Calculated properties

Formula	System	Method	Remark	log10 of the uptake selectivity for Ru(0001) over HfO2 (ratio of rates) at 250 °C	log10 of the uptake selectivity for Ru(0001) over HfO2 (ratio of rates) at 400 °C	log10 of the uptake selectivity for Ru(0001) over HfO2 (ratio of rates) at 550 °C
bare Ru(0001) versus amorphous HfO2 with 6.7 OH per nm²	initial uptake of MoO2Cl2 with no inhibitor, precursor at 10 Pa	transition-state theory on optB88-vdW//r2SCAN+rVV10 (no better than guessing on published processes)	r2SCAN+rVV10 missed its lab check on sticking probabilities; first steps on ideal surfaces, not a film's selectivity; one patch of a glass that a learned potential made; this approach missed its lab check on selectivity; uptake on Ru(0001) may be too high	0.0	0.0	0.1